| crystal | space group | case | functional | remark | surface energy [J/m²] |
|---|---|---|---|---|---|
| Co<sub>21</sub>Ge<sub>2</sub>B<sub>6</sub>(111) slab | Fm-3m, cubic | - | DFT (r2SCAN) | - | 2.2 |
| K<sub>3</sub>LuF<sub>6</sub>(312) slab | Ia-3, cubic | - | DFT (r2SCAN) | - | 0.5 |
| ZnAl7As8 | F-43m | (110) surface | DFT (r2SCAN) | - | 0.8 |
| Ta2VC3 | C2/m | (10-1) surface | DFT (r2SCAN) | - | 1.6 |
| Nb<sub>6</sub>Ni<sub>16</sub>Ge<sub>3</sub>As<sub>4</sub>(20-25) slab | R-3m, rhombohedral | spin-restricted | DFT (r2SCAN) | - | 2.0 |
| LaPd<sub>4</sub>B(015) slab | Pnma, orthorhombic | - | DFT (r2SCAN) | - | 1.4 |
| Co<sub>2</sub>HfAl(221) slab | Fm-3m, cubic | - | DFT (r2SCAN) | - | 2.7 |
| Sr9Lu3ScGa2O18 | P-3c1 | (11-21) surface | DFT (r2SCAN) | may be polar | 1.3 |